Calculated properties

crystal, case, theory, remark, classical (Franck-Condon) emission energy for radiative hole capture at charge 0 [eV], E_abs for hole photoemission to the valence band from q = +1 (vertical) [eV]
baddeleyite-type hafnia, "Hf-site Mo, net spin 1 μB at charge +1 and 2 μB at charge 0", DD-r2SCAN, the host also self-traps holes; such values missed their lab check, 1.86, 3.95